Computed values

Al_Si near the nitrided SiO<sub>2</sub>/4H-SiC(11-20) interface, distance 2.1 Å from interface 1 into 4H-SiC by r2SCAN meta-GGA (remark: one site in one model; the same calculation in HSE06 missed its lab check) → thermodynamic transition level ε(0/-1) relative to the 4H-SiC valence band maximum 0.08 eV